Computed values

With DFT (LDA), we obtain for Sc3Se2S (Immm) (+2% uniaxial strain along [001]) a cell volume per atom of 19 Å3/atom.

Calculations on orthorhombic MnNb2Pt4V (Cmmm) with SevenNet-l3i5 (machine-learned potential) yield a cell volume per atom of 15 Å3/atom.

Calculations on RuGe (Pm$\bar{3}$m) with PET-OMAD-S (machine-learned potential) yield a cell volume per atom of 13 Å3/atom.

Calculations on Ga$_7$N$_2$P$_4$As (R3m) with GFN1-xTB (tight binding) yield a cell volume per atom of 20 Å3/atom.

With rev-vdW-DF2, we obtain for ZrHfNbN$_3$ (P3m1) a cell volume per atom of 11 Å3/atom.

Calculations on Na$_2$SnCl$_6$ (P$\bar{3}$1m) with DFT-PBEsol yield a cell volume per atom of 25 Å3/atom.

With BLYP, we obtain for BaZrN$_2$ (P4/nmm) a cell volume per atom of 19 Å3/atom.

Calculations on BeMn$_3$S$_4$ (Cm) with SevenNet-0+D3(BJ) (machine-learned potential) (remark: doubtful) yield a cell volume per atom of 17 Å3/atom.